{"compound": "Ga vacancy near the Al2O3/In0.5Ga0.5As(110) interface", "system": "depth 5.0 Å into In0.5Ga0.5As from interface 1 (top In0.5Ga0.5As(110)/Al2O3 interface), bonded to 4 As", "method": "HSE06", "remark": "one site in one model; a metastable level; not converged with the cell's size; this method missed its lab check", "transition level above valence band of In0.5Ga0.5As (-1/-2) [eV]": 0.17, "transition level below conduction band of In0.5Ga0.5As (-1/-2) [eV]": 0.35, "transition level above valence band of amorphous Al2O3 (-1/-2) [eV]": 4.23, "transition level below conduction band of amorphous Al2O3 (-1/-2) [eV]": 1.21}
{"compound": "As vacancy near the heterointerface of In0.5Al0.5As grown pseudomorphically on In0.5Ga0.5As(001)", "system": "6.6 Å deep in In0.5Ga0.5As from interface 1, site coordinated by 2 Ga and 2 In", "method": "HISS", "remark": "one site in one model; one charge is only metastable; the defect moves or rebonds away from this site; not converged with the cell's size; the same calculation in HSE06 missed its lab check", "transition level above valence band of In0.5Ga0.5As (-1/-3) [eV]": 1.28, "transition level above valence band of In0.5Ga0.5As (-2/-3) [eV]": 1.15}